DFT results

cadmium telluride, vacancy–vacancy defect pair (Va_Te–Va_Te), charge 0, atom: Cd with 1 Cd at 2.75 Å and 2 Te at 2.99 Å, part of the defect
functional: r2SCAN ΔSCF
remark: such values missed their lab check, which had only other elements
Cd 3d core-level shift (CLS) referenced to the ideal bulk crystal: -0.11 eV
initial-state contribution to the Cd 3d core-level shift relative to the perfect crystal: -0.19 eV
ΔEB(Cd 3d) due to final-state effects (vs. the pristine host): 0.08 eV